BeAs2O6 [C2], (20-1) surface by r2SCAN+rVV10 -> valence band maximum below the vacuum level 9.2 eV
In3SnGeBiAs2 [No. 160], (11-20)-oriented surface by r²SCAN -> valence band maximum below the vacuum level 4.7 eV